First-principles data

* hexagonal PtTe [P6_3/mmc]: r²SCAN+rVV10 spectral width of the hyperbolic region 0.00 eV, chroma √(a*² + b*²) 15, CIELAB lightness 87, a* -9, b* component in CIE L*a*b* color space 12, lowest principal plasma energy 6.33 eV
* orthorhombic W2KN4 [Pmm2]: r2SCAN spectral width of the hyperbolic region 0.00 eV, chroma √(a*² + b*²) 2, CIELAB lightness 51, a* 2, b* component in CIE L*a*b* color space 1, lowest principal plasma energy 0.15 eV
* hexagonal Ni2SbTe2 [P6_3/mmc]: r2SCAN spectral width of the hyperbolic region 0.00 eV, chroma √(a*² + b*²) 0.0, CIELAB lightness 80, a* 0.00, b* component in CIE L*a*b* color space 0.0, lowest principal plasma energy 2.01 eV
* tetragonal Pb2In5Te2 [P4/nmm]: r2SCAN spectral width of the hyperbolic region 0.16 eV, chroma √(a*² + b*²) 5, CIELAB lightness 89, a* -3, b* component in CIE L*a*b* color space -5, lowest principal plasma energy 2.22 eV
* trigonal TlGeAs [P-3m1]: r²SCAN+rVV10 spectral width of the hyperbolic region 0.00 eV, chroma √(a*² + b*²) 4, CIELAB lightness 72, a* -3, b* component in CIE L*a*b* color space 3, lowest principal plasma energy 3.45 eV
* orthorhombic Au2AgK2 [Immm]: r²SCAN+rVV10 spectral width of the hyperbolic region 1.41 eV, chroma √(a*² + b*²) 9, CIELAB lightness 70, a* 6, b* component in CIE L*a*b* color space -7, lowest principal plasma energy 2.72 eV
* orthorhombic ZrHf4N6 [Cmcm]: r2SCAN spectral width of the hyperbolic region 0.28 eV, chroma √(a*² + b*²) 10, CIELAB lightness 49, a* 10, b* component in CIE L*a*b* color space -2, lowest principal plasma energy 2.60 eV
* BaPd [P63/mmc]: r2SCAN spectral width of the hyperbolic region 0.00 eV, chroma √(a*² + b*²) 7, CIELAB lightness 69, a* 2, b* component in CIE L*a*b* color space 6, lowest principal plasma energy 1.95 eV
* monoclinic CuIr2Ni2 [C2/m]: r²SCAN+rVV10 spectral width of the hyperbolic region 0.00 eV, chroma √(a*² + b*²) 2, CIELAB lightness 88, a* -1, b* component in CIE L*a*b* color space 2, lowest principal plasma energy 3.64 eV
* hexagonal K4Rb2O [P-6m2]: r2SCAN spectral width of the hyperbolic region 0.00 eV, chroma √(a*² + b*²) 20, CIELAB lightness 79, a* -1, b* component in CIE L*a*b* color space 20, lowest principal plasma energy 1.86 eV
* rhombohedral SnInSb9 [R3m]: r²SCAN+rVV10 spectral width of the hyperbolic region 0.00 eV, chroma √(a*² + b*²) 1, CIELAB lightness 92, a* -1, b* component in CIE L*a*b* color space -1, lowest principal plasma energy 2.11 eV
* orthorhombic InCd2PtPd2 [Pmc2_1]: r2SCAN spectral width of the hyperbolic region 0.00 eV, chroma √(a*² + b*²) 11, CIELAB lightness 77, a* 7, b* component in CIE L*a*b* color space 8, lowest principal plasma energy 5.72 eV
* orthorhombic LaSr7Si16 [Cmmm]: r²SCAN+rVV10 spectral width of the hyperbolic region 0.20 eV, chroma √(a*² + b*²) 17, CIELAB lightness 76, a* 8, b* component in CIE L*a*b* color space 15, lowest principal plasma energy 2.59 eV
* trigonal Sn5As2Te2 [P-3m1]: r2SCAN spectral width of the hyperbolic region 0.00 eV, chroma √(a*² + b*²) 3, CIELAB lightness 89, a* 3, b* component in CIE L*a*b* color space -2, lowest principal plasma energy 2.73 eV
* Ca3Sc2S5 [P63/mmc]: r2SCAN spectral width of the hyperbolic region 0.00 eV, chroma √(a*² + b*²) 4, CIELAB lightness 38, a* 4, b* component in CIE L*a*b* color space -2, lowest principal plasma energy 1.65 eV
* tetragonal TaTi2MgN4 [P4/mmm]: r2SCAN spectral width of the hyperbolic region 0.00 eV, chroma √(a*² + b*²) 39, CIELAB lightness 70, a* 21, b* component in CIE L*a*b* color space 33, lowest principal plasma energy 6.69 eV